| crystal | symmetry | theory | remark | energy of mixing ΔE_mix (reference states: CsHgF₃ and CsCaF₃, both in space group Pm-3m) [meV atom⁻¹] |
|---|---|---|---|---|
| cubic CaCs₂F₆Hg | Fm-3m, cubic | rSCAN | doubtful: it includes the strain energy of another functional's geometry | 1.065 |